First-principles data

Task: estimate the HSE06 result for Sr3Pd7Al2 [R-3m].
Answer: calculated band gap 0.00 eV

Task: estimate the HSE06 result for a (110)-oriented surface of Zr4CN3 [P4/mmm] (film thickness 6.9 Å) (remark: doubtful).
Answer: density of states within about 0.2 eV of the Fermi level 0.183 states/eV per atom

Task: estimate the HSE12s result for the (110) surface of HfPd2Au [P4/mmm] (4.8 Å film).
Answer: work function 4.35 eV

Q: What does r²SCAN give for a (010)-oriented surface of Ti3Mo2Pt [Cmmm] (film thickness 19.9 Å)?
A: The density of states within about 0.2 eV of the Fermi level is 0.943 states/eV per atom.

Q: What does rVV10 give for a 2D form of Cu2HfSe3 [P21/m] (1L)?
A: The electron affinity is 4.54 eV.

Task: estimate the PBEsol result for the neutral As vacancy (site 2 of 4) in Ga7P3As4 [R3m] (42-site supercell) (remark: doubtful).
Answer: net spin moment of the cell 0.375 μB and largest spin moment on one atom 0.033 μB

Q: What does PBEsol give for the neutral N vacancy (site 1 of 6) in HfZr4NbN6 [P3m1] (36-atom cell, chemical potentials of the pure elements)?
A: The formation energy is 3.44 eV.

Q: What does MS1 give for a Li substitutional on Cu in L12 PdCu3 [Pm-3m] (16.7% Li doping)?
A: The density of states within about 0.4 eV of the Fermi level is 0.314 states/eV per atom.